DFT results

According to GGA-PBEsol, a (10-13) slab of hexagonal Zr3Ta2N4 (space group P63/mmc) has a surface energy of 2.39 J m-2.

According to r²SCAN+DMFT at 600 K with a fixed double counting, rhombohedral Co3Ni4H3 (space group R-3m) (double counting: fixed, bands: r2scan, kelvin: 600) has a magnetic-ion contribution to the states at the poorer edge of the DMFT gap (0 if there is no gap or a wide band sets it) of 0.00 %.

According to HSE, TlInO3 (space group R-3) has a calculated smallest direct band-gap energy Eg,dir of 1.23 eV.

At the r²SCAN+rVV10 level, monoclinic CaAlC2 (space group P21/m) shows a density of 2.83 g/cm³, an E_compound − E_competing phases of 80 meV atom⁻¹ and a cohesive energy of the solid of 5.59 eV atom⁻¹.